Computed values

We ran DFT (r2SCAN) on Cl substituting for Ni at the coincidence interface of Pnma NiSi(010) with Ta-terminated WC-type TaN(0001) (solute coverage 1 atom per 1.42 nm², 5:19 coincidence cell, 7.4° rotation, TaN strained 3.5% and -3%) (remark: not checked against measurements; an idealized interface, with no sites tried inside the TaN; the host has moments that may be an artifact; the conductor would break within itself first) and found that its surface segregation energy of a substitutional solute from bulk NiSi onto the NiSi fracture surface (< 0 when bound) is -7.13 eV.